Calculated properties

According to PBEsol, the (110) surface of Cr3Si4 (I4/mmm) (4.3 Å film) has a surface energy γ of 2.01 J/m^2.